{"formula": "CaY₂Au₂CuIn₃", "sg": "Amm2, No. 38", "case": "(110) surface plane, d_slab = 7.1 Å", "xc": "SOGGA", "calculated band gap [eV]": 0.00}
{"formula": "AgAu₅", "sg": "P1̄, No. 2", "xc": "DFT (PBEsol)", "calculated band gap [eV]": 0.00}
{"formula": "RbAgO₂", "sg": "C2/c, No. 15", "case": "(100) surface plane, d_slab = 16.3 Å", "xc": "HISS", "calculated band gap [eV]": 2.91}
{"formula": "Mg₂LaPt₂", "sg": "I4/mmm, No. 139", "case": "(100) surface plane, d_slab = 10.2 Å", "xc": "r2SCAN+SOC", "calculated band gap [eV]": 0.00}
{"formula": "Sc₃Ru₂Cu", "sg": "P4/mmm, No. 123", "xc": "r2SCAN+rVV10", "calculated band gap [eV]": 0.00}
{"formula": "Y₆PtZn₅", "sg": "Cmmm, No. 65", "case": "(010) surface plane, d_slab = 22.3 Å", "xc": "HSE12s", "calculated band gap [eV]": 0.00}
{"formula": "Au₂Ag₇", "sg": "P6̄2m, No. 189", "xc": "hybrid DFT (HSE06)", "calculated band gap [eV]": 0.00}
{"formula": "α-Na₂UO₄", "case": "(100) surface plane, d_slab = 5.7 Å", "xc": "HISS+SOC", "calculated band gap [eV]": 4.72}
{"formula": "InGeTe₃", "sg": "R3̄, No. 148", "case": "isolated sheet, 1-layer-thick film", "xc": "HSEsol", "calculated band gap [eV]": 1.54}
{"formula": "CdZn4S3Te2", "sg": "Imm2", "case": "(010) surface, 8.1 Å film", "xc": "hybrid DFT (HSE06)", "calculated band gap [eV]": 1.83}
{"formula": "Tc2P3", "sg": "C2/m", "case": "(100) surface, 10.2 Å film", "xc": "DFT (PBEsol)", "calculated band gap [eV]": 0.00}
{"formula": "Rh₂NiGa₃", "sg": "P4/mmm, No. 123", "xc": "SG4", "calculated band gap [eV]": 0.00}
{"formula": "HfPdNiAl", "sg": "P6₃mc, No. 186", "case": "(101̄0) surface plane, d_slab = 10.8 Å", "xc": "hybrid DFT (HSE06)", "calculated band gap [eV]": 0.00}
{"formula": "Hf₂Au₃", "sg": "I4/mmm, No. 139", "case": "(110) surface plane, d_slab = 7.3 Å", "xc": "HISS", "calculated band gap [eV]": 0.00}
{"formula": "Sn₂Ge₆S₄TeSe₃", "sg": "Cm, No. 8", "xc": "hybrid DFT (HSE06)", "calculated band gap [eV]": 0.24}
{"formula": "Ag₇Al₃", "sg": "Pmm2, No. 25", "case": "(110) surface plane, d_slab = 7.1 Å", "xc": "hybrid DFT (HSE06)", "calculated band gap [eV]": 0.00}
{"formula": "NbWMo₂C₂", "sg": "P2₁, No. 4", "case": "(001) surface plane, d_slab = 12.1 Å", "xc": "r2SCAN+D3(BJ)", "calculated band gap [eV]": 0.00}
{"formula": "La₂RhPdGe₄", "sg": "Amm2, No. 38", "case": "(110) surface plane, d_slab = 4.6 Å", "xc": "optB88-vdW", "calculated band gap [eV]": 0.00}
{"formula": "NbW", "sg": "Fd3̄m, No. 227", "case": "(111) surface plane, d_slab = 14.8 Å", "xc": "DFT (PBEsol)", "calculated band gap [eV]": 0.00}
{"formula": "NbWMo", "sg": "C2/m, No. 12", "case": "(100) surface plane, d_slab = 7.8 Å", "xc": "hybrid DFT (HSE06)", "calculated band gap [eV]": 0.00}
{"formula": "MgPt₅Pd₂", "sg": "I4/mmm, No. 139", "case": "(100) surface plane, d_slab = 5.8 Å", "xc": "hybrid DFT (HSE06)", "calculated band gap [eV]": 0.00}
{"formula": "FeSeO₄", "sg": "Pmn2₁, No. 31", "case": "(100) surface plane, d_slab = 11.9 Å", "xc": "HSE12", "remark": "not the ground state; doubtful: the cell isn't fully relaxed", "calculated band gap [eV]": 3.78}
{"formula": "TaNb8", "sg": "I4/mmm", "case": "(100) surface, 9.8 Å film", "xc": "DFT (PBEsol)", "calculated band gap [eV]": 0.00}
{"formula": "AuAg2In4", "sg": "P-1", "xc": "DFT (r2SCAN)", "calculated band gap [eV]": 0.00}
{"formula": "Pb₄SnS₄Se", "sg": "Imm2, No. 44", "case": "(010) surface plane, d_slab = 5.9 Å", "xc": "hybrid DFT (HSE06)", "calculated band gap [eV]": 1.97}
{"formula": "FeCoPt₃Ni₄", "sg": "Cm, No. 8", "xc": "HSE12", "calculated band gap [eV]": 0.00}
{"formula": "Ti2WCo3Al2Ge", "sg": "Pm", "xc": "optB88-vdW", "calculated band gap [eV]": 0.00}
{"formula": "rock-salt YSb", "sg": "Fm3̄m, No. 225", "case": "(001) surface plane, d_slab = 12.2 Å", "xc": "hybrid DFT (HSE06)", "calculated band gap [eV]": 0.00}
{"formula": "BaSrGe₃", "sg": "Cmcm, No. 63", "case": "(100) surface plane, d_slab = 9.7 Å", "xc": "hybrid DFT (HSE06)", "calculated band gap [eV]": 0.00}
{"formula": "BaCaSnAs₂", "sg": "Cmc2₁, No. 36", "xc": "hybrid DFT (HSE06)", "calculated band gap [eV]": 1.02}
{"formula": "SrMgZn₂Ge₂", "case": "(112̄0)-oriented film, ~9 Å thick, indexed on the ordered crystal's axes, outermost Zn replaced by Ag", "xc": "MS1", "calculated band gap [eV]": 0.00}
{"formula": "Pb₆S₅Te", "sg": "P2/m, No. 10", "case": "(110) surface plane, d_slab = 7.3 Å", "xc": "HSEsol+SOC", "calculated band gap [eV]": 1.35}